Simulation summary

| Compound | Space group | System | Functional | Result |
|---|---|---|---|---|
| Rh₃B₂ | R-3c, rhombohedral | spin-orbit: if heavy | DFT-r2SCAN | phonon-limited resistivity at 300 K along the most conductive direction (r2SCAN, with any spin-orbit correction) 14.80 uOhm cm; r2SCAN electrical resistivity anisotropy ratio (max/min, including any SOC correction) 1.04; phonon contribution to the resistivity at 77 K from Ziman's formula with the r2SCAN functional and any spin-orbit coupling (SOC) correction 2.42 uOhm cm; temperature coefficient of the phonon-limited resistivity at 300 K (r2SCAN, with any spin-orbit correction) 0.383 % per K; Drude relaxation time at 300 K 16.9 fs; r2SCAN plasma frequency 4.39 eV |
| Ni₅PdS₄ | C2, monoclinic | spin-orbit: if heavy | DFT-r2SCAN | phonon-limited resistivity at 300 K along the most conductive direction (r2SCAN, with any spin-orbit correction) 34.19 uOhm cm; r2SCAN electrical resistivity anisotropy ratio (max/min, including any SOC correction) 1.35; ρ_ph(77 K) from Ziman's resistivity formula 4.43 uOhm cm; temperature coefficient of the phonon-limited resistivity at 300 K (r2SCAN, with any spin-orbit correction) 0.390 % per K; Drude relaxation time at 300 K (r2SCAN, with any spin-orbit correction) 27.7 fs; unscreened free-carrier plasma energy (r2SCAN meta-GGA, any SOC correction included) 2.14 eV |
| Ca₃MgPd₃ | Cmcm, orthorhombic | spin-orbit: if heavy | DFT-r2SCAN | phonon-limited resistivity at 300 K along the most conductive direction (r2SCAN, with any spin-orbit correction) 10.00 uOhm cm; r2SCAN electrical resistivity anisotropy ratio (max/min, including any SOC correction) 1.38; phonon contribution to the resistivity at 77 K from Ziman's formula with the r2SCAN functional and any spin-orbit coupling (SOC) correction 2.23 uOhm cm; temperature coefficient of the phonon-limited resistivity at 300 K (r2SCAN, with any spin-orbit correction) 0.353 % per K; Drude relaxation time at 300 K (r2SCAN, with any spin-orbit correction) 28.7 fs; unscreened free-carrier plasma energy (r2SCAN meta-GGA, any SOC correction included) 3.75 eV |
| Sc₄MgB₆ | Cmmm, orthorhombic | spin-orbit: if heavy | DFT-r2SCAN | phonon-limited resistivity at 300 K along the most conductive direction (r2SCAN, with any spin-orbit correction) 16.10 uOhm cm; r2SCAN electrical resistivity anisotropy ratio (max/min, including any SOC correction) 8.29; ρ_ph(77 K) from Ziman's resistivity formula 1.30 uOhm cm; temperature coefficient of the phonon-limited resistivity at 300 K (r2SCAN, with any spin-orbit correction) 0.497 % per K; Drude relaxation time at 300 K (r2SCAN, with any spin-orbit correction) 15.2 fs; unscreened free-carrier plasma energy (r2SCAN meta-GGA, any SOC correction included) 3.57 eV |
| Mg2BeB3CN | P3m1 | spin-orbit: if heavy | DFT-r2SCAN | phonon-limited resistivity at 300 K along the most conductive direction (r2SCAN, with any spin-orbit correction) 28.48 uOhm cm; r2SCAN electrical resistivity anisotropy ratio (max/min, including any SOC correction) 4.23; phonon contribution to the resistivity at 77 K from Ziman's formula with the r2SCAN functional and any spin-orbit coupling (SOC) correction 1.08 uOhm cm; temperature coefficient of the phonon-limited resistivity at 300 K 0.618 % per K; Drude relaxation time at 300 K (r2SCAN, with any spin-orbit correction) 12.1 fs; unscreened free-carrier plasma energy (r2SCAN meta-GGA, any SOC correction included) 3.25 eV |
| B1 zirconium nitride | - | spin-orbit: if heavy | DFT-r2SCAN | phonon-limited resistivity at 300 K along the most conductive direction (r2SCAN, with any spin-orbit correction) 14.45 uOhm cm; r2SCAN electrical resistivity anisotropy ratio (max/min, including any SOC correction) 1.00; ρ_ph(77 K) from Ziman's resistivity formula 1.39 uOhm cm; temperature coefficient of the phonon-limited resistivity at 300 K (r2SCAN, with any spin-orbit correction) 0.421 % per K; Drude relaxation time at 300 K (r2SCAN, with any spin-orbit correction) 4.3 fs; unscreened free-carrier plasma energy (r2SCAN meta-GGA, any SOC correction included) 8.90 eV |
| Sc₃B₄Se | P-6m2, hexagonal | spin-orbit: if heavy | DFT-r2SCAN | phonon-limited resistivity at 300 K along the most conductive direction (r2SCAN, with any spin-orbit correction) 14.22 uOhm cm; r2SCAN electrical resistivity anisotropy ratio (max/min, including any SOC correction) 2.56; phonon contribution to the resistivity at 77 K from Ziman's formula with the r2SCAN functional and any spin-orbit coupling (SOC) correction 0.72 uOhm cm; temperature coefficient of the phonon-limited resistivity at 300 K (r2SCAN, with any spin-orbit correction) 0.512 % per K; Drude relaxation time at 300 K (r2SCAN, with any spin-orbit correction) 16.0 fs; unscreened free-carrier plasma energy (r2SCAN meta-GGA, any SOC correction included) 4.14 eV |
| LaCuZn12 | Fm-3c | spin-orbit: if heavy | DFT-r2SCAN | phonon-limited resistivity at 300 K along the most conductive direction (r2SCAN, with any spin-orbit correction) 14.72 uOhm cm; r2SCAN electrical resistivity anisotropy ratio (max/min, including any SOC correction) 1.00; ρ_ph(77 K) from Ziman's resistivity formula 2.50 uOhm cm; temperature coefficient of the phonon-limited resistivity at 300 K (r2SCAN, with any spin-orbit correction) 0.356 % per K; Drude relaxation time at 300 K (r2SCAN, with any spin-orbit correction) 26.9 fs; unscreened free-carrier plasma energy (r2SCAN meta-GGA, any SOC correction included) 3.52 eV |
| Zr₂CdC | R-3m, rhombohedral | spin-orbit: if heavy | DFT-r2SCAN | phonon-limited resistivity at 300 K along the most conductive direction (r2SCAN, with any spin-orbit correction) 28.85 uOhm cm; r2SCAN electrical resistivity anisotropy ratio (max/min, including any SOC correction) 1.85; phonon contribution to the resistivity at 77 K from Ziman's formula with the r2SCAN functional and any spin-orbit coupling (SOC) correction 5.34 uOhm cm; temperature coefficient of the phonon-limited resistivity at 300 K (r2SCAN, with any spin-orbit correction) 0.386 % per K; Drude relaxation time at 300 K (r2SCAN, with any spin-orbit correction) 11.8 fs; unscreened free-carrier plasma energy (r2SCAN meta-GGA, any SOC correction included) 3.48 eV |
| Fe₄Co₄GaAl₄Si₃ | P-43m, cubic | spin-orbit: if heavy | DFT-r2SCAN | phonon-limited resistivity at 300 K along the most conductive direction (r2SCAN, with any spin-orbit correction) 2.66 uOhm cm; r2SCAN electrical resistivity anisotropy ratio (max/min, including any SOC correction) 1.00; phonon contribution to the resistivity at 77 K from Ziman's formula with the r2SCAN functional and any spin-orbit coupling (SOC) correction 0.16 uOhm cm; temperature coefficient of the phonon-limited resistivity at 300 K (r2SCAN, with any spin-orbit correction) 0.450 % per K; Drude relaxation time at 300 K (r2SCAN, with any spin-orbit correction) 130.9 fs; unscreened free-carrier plasma energy (r2SCAN meta-GGA, any SOC correction included) 3.75 eV |
| Sc₅PS₄ | I4/m, tetragonal | spin-orbit: if heavy | DFT-r2SCAN | phonon-limited resistivity at 300 K along the most conductive direction (r2SCAN, with any spin-orbit correction) 21.78 uOhm cm; r2SCAN electrical resistivity anisotropy ratio (max/min, including any SOC correction) 1.15; ρ_ph(77 K) from Ziman's resistivity formula 2.87 uOhm cm; temperature coefficient of the phonon-limited resistivity at 300 K (r2SCAN, with any spin-orbit correction) 0.378 % per K; Drude relaxation time at 300 K (r2SCAN, with any spin-orbit correction) 6.8 fs; unscreened free-carrier plasma energy (r2SCAN meta-GGA, any SOC correction included) 5.51 eV |
| BeAl₄ | I4/m, tetragonal | spin-orbit: if heavy | DFT-r2SCAN | phonon-limited resistivity at 300 K along the most conductive direction (r2SCAN, with any spin-orbit correction) 3.47 uOhm cm; r2SCAN electrical resistivity anisotropy ratio (max/min, including any SOC correction) 1.04; phonon contribution to the resistivity at 77 K from Ziman's formula with the r2SCAN functional and any spin-orbit coupling (SOC) correction 0.29 uOhm cm; temperature coefficient of the phonon-limited resistivity at 300 K (r2SCAN, with any spin-orbit correction) 0.407 % per K; Drude relaxation time at 300 K (r2SCAN, with any spin-orbit correction) 9.5 fs; unscreened free-carrier plasma energy (r2SCAN meta-GGA, any SOC correction included) 12.04 eV |
| Sc5Ga2Al13 | P4/m | spin-orbit: if heavy | DFT-r2SCAN | phonon-limited resistivity at 300 K along the most conductive direction (r2SCAN, with any spin-orbit correction) 7.78 uOhm cm; r2SCAN electrical resistivity anisotropy ratio (max/min, including any SOC correction) 1.03; ρ_ph(77 K) from Ziman's resistivity formula 0.68 uOhm cm; temperature coefficient of the phonon-limited resistivity at 300 K (r2SCAN, with any spin-orbit correction) 0.404 % per K; Drude relaxation time at 300 K (r2SCAN, with any spin-orbit correction) 20.8 fs; unscreened free-carrier plasma energy (r2SCAN meta-GGA, any SOC correction included) 5.45 eV |
| Mg₄RhPd | I422, tetragonal | spin-orbit: if heavy | DFT-r2SCAN | phonon-limited resistivity at 300 K along the most conductive direction (r2SCAN, with any spin-orbit correction) 4.51 uOhm cm; r2SCAN electrical resistivity anisotropy ratio (max/min, including any SOC correction) 2.26; phonon contribution to the resistivity at 77 K from Ziman's formula with the r2SCAN functional and any spin-orbit coupling (SOC) correction 0.83 uOhm cm; temperature coefficient of the phonon-limited resistivity at 300 K (r2SCAN, with any spin-orbit correction) 0.367 % per K; Drude relaxation time at 300 K 23.8 fs; r2SCAN plasma frequency 6.09 eV |
| Pd₂Ag₂Zn | I4/mmm, tetragonal | spin-orbit: if heavy | DFT-r2SCAN | phonon-limited resistivity at 300 K along the most conductive direction (r2SCAN, with any spin-orbit correction) 2.66 uOhm cm; r2SCAN electrical resistivity anisotropy ratio (max/min, including any SOC correction) 1.02; phonon contribution to the resistivity at 77 K from Ziman's formula with the r2SCAN functional and any spin-orbit coupling (SOC) correction 0.49 uOhm cm; temperature coefficient of the phonon-limited resistivity at 300 K (r2SCAN, with any spin-orbit correction) 0.352 % per K; Drude relaxation time at 300 K 37.7 fs; r2SCAN plasma frequency 6.93 eV |
| Zr₃BeB₅ | R32, rhombohedral | spin-orbit: if heavy | DFT-r2SCAN | phonon-limited resistivity at 300 K along the most conductive direction (r2SCAN, with any spin-orbit correction) 7.07 uOhm cm; r2SCAN electrical resistivity anisotropy ratio (max/min, including any SOC correction) 1.16; phonon contribution to the resistivity at 77 K from Ziman's formula with the r2SCAN functional and any spin-orbit coupling (SOC) correction 0.40 uOhm cm; temperature coefficient of the phonon-limited resistivity at 300 K (r2SCAN, with any spin-orbit correction) 0.504 % per K; Drude relaxation time at 300 K 23.8 fs; r2SCAN plasma frequency 5.27 eV |
| V₈O | P4₂/mnm, tetragonal | - | DFT-r2SCAN | phonon-limited resistivity at 300 K along the most conductive direction (r2SCAN, with any spin-orbit correction) 24.46 uOhm cm |
| beta-calcium | - | - | DFT-r2SCAN | phonon-limited resistivity at 300 K along the most conductive direction (r2SCAN, with any spin-orbit correction) 9.06 uOhm cm; density × phonon-limited electrical resistivity at 300 K 13.9 μΩ cm g/cm³ |
| L10 MgIn | - | spin-orbit: if heavy | DFT-r2SCAN | phonon-limited resistivity at 300 K along the most conductive direction (r2SCAN, with any spin-orbit correction) 5.06 uOhm cm; r2SCAN electrical resistivity anisotropy ratio (max/min, including any SOC correction) 1.23; phonon contribution to the resistivity at 77 K from Ziman's formula with the r2SCAN functional and any spin-orbit coupling (SOC) correction 1.08 uOhm cm; temperature coefficient of the phonon-limited resistivity at 300 K (r2SCAN, with any spin-orbit correction) 0.347 % per K; Drude relaxation time at 300 K (r2SCAN, with any spin-orbit correction) 9.8 fs; unscreened free-carrier plasma energy (r2SCAN meta-GGA, any SOC correction included) 9.63 eV |
| Sc₄SeS₃ | Cmmm, orthorhombic | - | DFT-r2SCAN | phonon-limited resistivity at 300 K along the most conductive direction (r2SCAN, with any spin-orbit correction) 34.10 uOhm cm |
| Mg2Ni3Ge | P63/mmc | spin-orbit: if heavy | DFT-r2SCAN | phonon-limited resistivity at 300 K along the most conductive direction (r2SCAN, with any spin-orbit correction) 8.02 uOhm cm; r2SCAN electrical resistivity anisotropy ratio (max/min, including any SOC correction) 2.55; phonon contribution to the resistivity at 77 K from Ziman's formula with the r2SCAN functional and any spin-orbit coupling (SOC) correction 1.63 uOhm cm; temperature coefficient of the phonon-limited resistivity at 300 K (r2SCAN, with any spin-orbit correction) 0.378 % per K; Drude relaxation time at 300 K 28.8 fs; r2SCAN plasma frequency 3.55 eV |
| titanium phosphide | P6₃/mmc, hexagonal | spin-orbit: if heavy | DFT-r2SCAN | phonon-limited resistivity at 300 K along the most conductive direction (r2SCAN, with any spin-orbit correction) 24.39 uOhm cm; r2SCAN electrical resistivity anisotropy ratio (max/min, including any SOC correction) 1.46; phonon contribution to the resistivity at 77 K from Ziman's formula with the r2SCAN functional and any spin-orbit coupling (SOC) correction 2.09 uOhm cm; temperature coefficient of the phonon-limited resistivity at 300 K (r2SCAN, with any spin-orbit correction) 0.414 % per K; Drude relaxation time at 300 K (r2SCAN, with any spin-orbit correction) 21.9 fs; r2SCAN plasma frequency 2.86 eV |
| LiPdBe₄ | F-43m, cubic | spin-orbit: if heavy | DFT-r2SCAN | phonon-limited resistivity at 300 K along the most conductive direction (r2SCAN, with any spin-orbit correction) 12.30 uOhm cm; r2SCAN electrical resistivity anisotropy ratio (max/min, including any SOC correction) 1.00; phonon contribution to the resistivity at 77 K from Ziman's formula with the r2SCAN functional and any spin-orbit coupling (SOC) correction 0.70 uOhm cm; temperature coefficient of the phonon-limited resistivity at 300 K 0.501 % per K; Drude relaxation time at 300 K (r2SCAN, with any spin-orbit correction) 11.5 fs; unscreened free-carrier plasma energy (r2SCAN meta-GGA, any SOC correction included) 5.88 eV |
| LiPd₂Be₁₅ | P-6m2, hexagonal | spin-orbit: if heavy | DFT-r2SCAN | phonon-limited resistivity at 300 K along the most conductive direction (r2SCAN, with any spin-orbit correction) 16.43 uOhm cm; r2SCAN electrical resistivity anisotropy ratio (max/min, including any SOC correction) 2.03; phonon contribution to the resistivity at 77 K from Ziman's formula with the r2SCAN functional and any spin-orbit coupling (SOC) correction 0.82 uOhm cm; temperature coefficient of the phonon-limited resistivity at 300 K 0.518 % per K; Drude relaxation time at 300 K (r2SCAN, with any spin-orbit correction) 19.2 fs; unscreened free-carrier plasma energy (r2SCAN meta-GGA, any SOC correction included) 3.59 eV |
| Sc5Ti3N8 | R-3m | - | DFT-r2SCAN | phonon-limited resistivity at 300 K along the most conductive direction (r2SCAN, with any spin-orbit correction) 15.57 uOhm cm |
| YB2C2 | I4/mcm | - | DFT-r2SCAN | phonon-limited resistivity at 300 K along the most conductive direction (r2SCAN, with any spin-orbit correction) 16.89 uOhm cm |
| LiCuBe₄ | F-43m, cubic | spin-orbit: if heavy | DFT-r2SCAN | phonon-limited resistivity at 300 K along the most conductive direction (r2SCAN, with any spin-orbit correction) 13.98 uOhm cm; r2SCAN electrical resistivity anisotropy ratio (max/min, including any SOC correction) 1.00; phonon contribution to the resistivity at 77 K from Ziman's formula with the r2SCAN functional and any spin-orbit coupling (SOC) correction 0.74 uOhm cm; temperature coefficient of the phonon-limited resistivity at 300 K 0.501 % per K; Drude relaxation time at 300 K (r2SCAN, with any spin-orbit correction) 23.4 fs; unscreened free-carrier plasma energy (r2SCAN meta-GGA, any SOC correction included) 3.87 eV |
| La₃RhO | Pnma, orthorhombic | spin-orbit: if heavy | DFT-r2SCAN | phonon-limited resistivity at 300 K along the most conductive direction (r2SCAN, with any spin-orbit correction) 284.40 uOhm cm; r2SCAN electrical resistivity anisotropy ratio (max/min, including any SOC correction) 1.52; phonon contribution to the resistivity at 77 K from Ziman's formula with the r2SCAN functional and any spin-orbit coupling (SOC) correction 73.51 uOhm cm; temperature coefficient of the phonon-limited resistivity at 300 K (r2SCAN, with any spin-orbit correction) 0.343 % per K; Drude relaxation time at 300 K (r2SCAN, with any spin-orbit correction) 5.1 fs; unscreened free-carrier plasma energy (r2SCAN meta-GGA, any SOC correction included) 1.69 eV |
| cubic perovskite BaNbO₃ | - | spin-orbit: if heavy | DFT-r2SCAN | phonon-limited resistivity at 300 K along the most conductive direction (r2SCAN, with any spin-orbit correction) 10.04 uOhm cm; r2SCAN electrical resistivity anisotropy ratio (max/min, including any SOC correction) 1.00; ρ_ph(77 K) from Ziman's resistivity formula 0.52 uOhm cm; temperature coefficient of the phonon-limited resistivity at 300 K (r2SCAN, with any spin-orbit correction) 0.504 % per K; Drude relaxation time at 300 K (r2SCAN, with any spin-orbit correction) 22.4 fs; unscreened free-carrier plasma energy (r2SCAN meta-GGA, any SOC correction included) 4.67 eV |
| MgNiRhAl5 | P31m | spin-orbit: if heavy | DFT-r2SCAN | phonon-limited resistivity at 300 K along the most conductive direction (r2SCAN, with any spin-orbit correction) 25.39 uOhm cm; r2SCAN electrical resistivity anisotropy ratio (max/min, including any SOC correction) 1.63; phonon contribution to the resistivity at 77 K from Ziman's formula with the r2SCAN functional and any spin-orbit coupling (SOC) correction 3.94 uOhm cm; temperature coefficient of the phonon-limited resistivity at 300 K (r2SCAN, with any spin-orbit correction) 0.380 % per K; Drude relaxation time at 300 K (r2SCAN, with any spin-orbit correction) 16.3 fs; r2SCAN plasma frequency 3.21 eV |
| K₃Tc₄O₁₂ | Im-3m, cubic | spin-orbit: if heavy | DFT-r2SCAN | phonon-limited resistivity at 300 K along the most conductive direction (r2SCAN, with any spin-orbit correction) 7.16 uOhm cm; r2SCAN electrical resistivity anisotropy ratio (max/min, including any SOC correction) 1.00; phonon contribution to the resistivity at 77 K from Ziman's formula with the r2SCAN functional and any spin-orbit coupling (SOC) correction 0.29 uOhm cm; temperature coefficient of the phonon-limited resistivity at 300 K (r2SCAN, with any spin-orbit correction) 0.537 % per K; Drude relaxation time at 300 K (r2SCAN, with any spin-orbit correction) 23.2 fs; unscreened free-carrier plasma energy (r2SCAN meta-GGA, any SOC correction included) 5.42 eV |
| Li5Cu2Si2 | P-3m1 | spin-orbit: if heavy | DFT-r2SCAN | phonon-limited resistivity at 300 K along the most conductive direction (r2SCAN, with any spin-orbit correction) 6.23 uOhm cm; r2SCAN electrical resistivity anisotropy ratio (max/min, including any SOC correction) 19.32; ρ_ph(77 K) from Ziman's resistivity formula 0.90 uOhm cm; temperature coefficient of the phonon-limited resistivity at 300 K (r2SCAN, with any spin-orbit correction) 0.410 % per K; Drude relaxation time at 300 K (r2SCAN, with any spin-orbit correction) 25.1 fs; unscreened free-carrier plasma energy (r2SCAN meta-GGA, any SOC correction included) 4.63 eV |